DFT results

According to RPBE, Zr at the Cu(111)/α-Al2O3(0001) coincidence interface with Al-terminated α-Al2O3 (one solute per 0.72 nm² of interface, lattice-matched at 13:4 surface cells with a 13.9° twist, mismatch strain of -4.2% and -4.2% taken up by Al2O3) (remark: not checked against measurements; an idealized interface, with no sites tried inside the Al2O3; the cell's two interfaces act on each other across the thin layer) has an E_seg,min (from a bulk Cu substitutional site, negative if bound) of -2.02 eV.
At the r²SCAN+rVV10 level, polar o-phase ZrO2 (Pca21, No. 29) with S at an anion-site fraction of 1.56% (no applied stress, Zr32O63S model cell, single-domain crystal, axis convention: 1 the longest axis, 3 parallel to P on the fluorite-referenced branch) (remark: not checked against measurements) shows a piezoelectric coefficient d33 of -3.0 pm/V, a piezoelectric coefficient d31 of -2.3 pm/V, a piezoelectric coefficient d32 of -3.2 pm/V, a piezoelectric coefficient d15 of -2.9 pm/V, a piezoelectric coefficient d24 of 8.8 pm/V and an effective thin-film piezoelectric constant d33,f, clamped in plane, along c of -4.83 pm/V.
According to LAK on r²SCAN geometries, an O atom (bonded to 1 In and 2 Ga at 1.83 to 2.24 Å) (the higher in coupling of 2 such) in amorphous In-Ga-O with In:Ga = 1:1 (quenched structure 7, no defects) (remark: such values missed their lab check; a learned potential made the glass) has a ¹⁷O C_Q of 4.99 MHz.
According to HSE06 hybrid DFT, Sc on Sb's site in rhombohedral Sb2Te3 (R-3m) (with the pure elements as reservoirs) (remark: an unsure finite-size correction; a hybrid suits this metal reservoir poorly; not checked against measurements) has a defect formation enthalpy with the Fermi energy at midgap of -3.31 eV, a favoured charge state with the Fermi energy at the middle of the band gap of 0.00 e and an E_f(q = 0, EF = E_VBM) of -3.31 eV.
According to HSE06 hybrid DFT, Cl on O's site in amorphous In-Ga-Zn oxide (In:Ga:Zn = 1:1:2) (at an O site originally bonded to Ga at 1.88 Å, Zn at 2.02 Å, Zn at 2.07 Å, Zn at 2.08 Å) (remark: a learned potential made the glass; not checked against measurements; one site in one model; one of its charges may have a lower form; may include the glass's own relaxation; in a larger cell the conduction band may take its electrons) has a (1+/1-) defect level below the bottom of the conduction band of -1.33 eV.
At the HSE06 ΔSCF on r²SCAN+rVV10 geometries level, a C atom (in C5H15N2O3Sn; bonded to 3 H and N; one of 4 alike) of the adsorbed product of the step O-SnMe(NMe2)2* + O3 → O-Sn(NMe2)2(OOOMe)* (earlier: SnMe(NMe2)3 binds at O-H and loses NMe2 as HNMe2) on (101) surface of α-cristobalite SiO2 with a single-silanol density of 4.9 nm⁻² (θ = 0.61 nm⁻²) (remark: its lab check passed, but had no case like this; the product may have lower forms) shows a C 1s binding energy (referenced to the vacuum level of the adsorbate-free surface, calibrated to one measured line) of 291.46 eV.
At the LDA on r²SCAN+rVV10 geometries level, a 180° ferroelectric domain wall lying in the (11-20) plane of wurtzite AgI (IDB with armchair geometry) (remark: not checked against measurements; the functionals may have ended in unlike forms of the wall; a lower form on the path isn't counted) shows a σDW of 5.3 mJ/m².
According to r2SCAN meta-GGA, vanadium diffusion via vacancies in Ni2Al3 (P-3m1, No. 164) (occupying the Ni lattice site, associated with a missing Ni atom) (remark: not checked against measurements) has an impurity–vacancy binding energy (positive if attractive) of 0.80 eV.
According to harmonic transition-state theory on rev-vdW-DF2, dissociation of adsorbed Al(CH3)2ClI into Al(CH3)2I* and Cl* on Al-terminated ZrAl3(110) (D0₂₃ structure) (remark: this method missed its lab check on barriers) has a decadic logarithm of the forward rate coefficient in s⁻¹ at 200 °C of 6.9, a decadic logarithm of the forward rate coefficient in s⁻¹ at 300 °C of 7.9, a decadic logarithm of the forward rate coefficient in s⁻¹ at 400 °C of 8.7 and a log₁₀(k_−1/s⁻¹), reverse step, per site with θ = 1 for each reacting adsorbate, T = 300 °C of 5.7.
At the HSE06 on r²SCAN geometries level, Ti interstitial at the perfect 60° dislocation in elemental silicon (Fd-3m, No. 227) (Burgers vector 1/2⟨110⟩, line along ⟨110⟩, glide plane (111), core structure: glide set, with a 5/7 ring and its core atoms paired along the line, one defect per 15.4 Å of line) (remark: the same calculation in r2SCAN missed its lab check) shows an Eb to the dislocation (q = +1, Eb > 0 attractive) of 0.29 eV.
According to HSE06 ΔSCF, an O atom (bonded to 3 Hf at 2.08 to 2.17 Å; 0.8 Å into the amorphous HfO2 from the interface) in a stack of amorphous HfO2 on amorphous In3GaZn2O8 (remark: atoms' shifts narrowly missed their lab check; one small model of the interface) has an O 1s core-level shift with respect to the mean binding energy in the a-HfO2 interior of 0.11 eV.
At the PBEsol on HSE06 geometries level, a complex of a Sc atom occupying a Hf lattice site and a N atom occupying an O lattice site in ordered Hf0.5Zr0.5O2 (Pc, No. 7) (polar orthorhombic phase, Hf and Zr in alternate (001) planes, charge +1, spin 1/2, on the O site with 2 Hf and 1 Zr at a mean 2.11 Å, about C1 symmetry, nucleus: Zr with 6 O at 2.04 to 2.24 Å and 1 N at 2.21 Å, 2.21 Å from the atom with the most spin) shows a ⁹¹Zr quadrupole coupling constant CQ of 25.8 MHz and a site spin magnetisation (Voronoi-cell integration) of -0.007 electrons.